{"compound": "Gd2Mn2Si5Ge", "space_group": "Amm2, #38", "method": "PBEsol", "density [g/cm³]": 6.502, "mean distance to the nearest neighbour [Å]": 2.376, "lattice constant a [Å]": 5.757, "lattice constant b [Å]": 5.755, "lattice constant c [Å]": 9.827, "mean distance from the Mn site to its 5 nearest neighbours [Å]": 2.239}
{"compound": "BiSbTe2S", "space_group": "P2/m", "method": "MGGAC", "mean electron mass [m_e]": 0.15}
{"compound": "Hf4AuGeC2", "space_group": "P-6m2, #187", "method": "PBEsol", "remark": "without LO-TO splitting", "top optical phonon [cm-1]": 581}
{"compound": "BeLi2Cl4", "space_group": "I-42m, #121", "method": "PET-OMAD-S (machine-learned potential)", "elastic constant C44 [GPa]": 9.78, "Poisson's ratio (Hill average)": 0.344, "longitudinal speed of sound in a polycrystal [km/s]": 3.720, "transverse speed of sound in a polycrystal [km/s]": 1.814, "elastic Debye temperature [K]": 218.3}
{"compound": "Zr3Ti3Te4", "space_group": "Amm2, #38", "system": "uniaxial ε_[100] = +2%, ε⊥ = 0", "method": "r²SCAN+D3(BJ)", "mean distance to the nearest neighbour [Å]": 2.859, "shortest distance from Ti to its first shell of neighbours [Å]": 2.828, "longest distance from Ti to its first shell of neighbours [Å]": 3.647}
{"compound": "AgCuIn2S4", "space_group": "I-4", "method": "PBEsol", "volume [Å³/atom]": 22.2}
{"compound": "zinc-blende BP", "space_group": "F-43m", "system": "-3.6% uniaxial strain along [001], other dimensions held", "method": "r2SCAN", "energy relative to the unstrained cell [meV/atom]": 17.84, "uniaxial stress, positive in tension [GPa]": -13.61}
{"compound": "HfAuAl", "space_group": "P6_3/mmc, #194", "method": "SCAN", "density of states within about 0.2 eV of the Fermi level [states/eV per atom]": 0.599}
{"compound": "Ta3W5", "space_group": "Im-3m", "method": "PBEsol", "volume [Å³/atom]": 16.3}
{"compound": "LaGeN2F", "space_group": "Cmcm", "method": "PBEsol+D3", "calculated smallest direct gap [eV]": 1.227}
{"compound": "Cd4Zn2Al", "space_group": "I4/mmm, #139", "method": "PBEsol", "density of states within about 0.2 eV of the Fermi level [states/eV per atom]": 0.356}
{"compound": "SrPbHf2O6", "space_group": "Imm2, #44", "method": "PBEsol", "remark": "without LO-TO splitting", "top optical phonon [cm-1]": 797}
{"compound": "Cs2ThBr5I", "space_group": "I4mm, #107", "method": "HSE06+BSE", "remark": "doubtful", "binding energy of the lowest direct exciton [eV]": 1.382, "energy of the lowest bright exciton [eV]": 3.545, "refractive index at 589 nm with excitons": 1.984}
{"compound": "SbSO", "space_group": "I4/mmm, #139", "system": "uniaxial ε_[110] = +2%, ε⊥ = 0", "method": "PBEsol", "density of states within about 0.2 eV of the Fermi level [states/eV per atom]": 0.114, "energy relative to the unstrained cell [meV/atom]": 4.398, "uniaxial stress, positive in tension [GPa]": 3.922}
{"compound": "PtSn3S8", "space_group": "R-3m, #166", "method": "BLYP", "energy of formation [eV/atom]": -0.33}
{"compound": "HfZrTa2Ge2", "space_group": "I4mm, #107", "method": "r2SCAN", "volume [Å³/atom]": 18.4}
{"compound": "MgHg2ZnTe2S2", "space_group": "Fmm2, #42", "method": "LDA", "remark": "doubtful: the gap is so narrow that the bands may be crossed or inverted", "calculated band gap [eV]": 0.10}
{"compound": "Ba3La2Y2O9", "space_group": "R3, #146", "method": "r²SCAN+D3(BJ)", "remark": "doubtful: it includes the strain energy of another functional's geometry", "energy of formation [eV/atom]": -3.43}
{"compound": "Zr4CN3", "space_group": "Amm2, #38", "method": "r2SCAN", "energy of formation [eV/atom]": -1.25}
{"compound": "NbTi2AlB", "space_group": "P4/mmm", "system": "on the lattice of HfTi2AlB", "method": "PET-MAD-S 1.6 (machine-learned potential)", "lowest optical phonon at the zone centre (negative if imaginary) [cm⁻¹]": 165.2}
{"compound": "CoGe2", "space_group": "Cmce, #64", "method": "PET-OMat-S (machine-learned potential)", "volume [Å³/atom]": 14.7}
{"compound": "BeZn2Te3", "space_group": "P3m1, #156", "system": "0.5 GPa", "method": "PBEsol", "calculated band gap [eV]": 1.78}
{"compound": "CsRbHgGeSe4", "space_group": "I-4, #82", "method": "B3LYP", "calculated band gap [eV]": 2.17}
{"compound": "Y2PtTe", "space_group": "R3m, #160", "method": "r2SCAN", "energy of formation [eV/atom]": -1.45}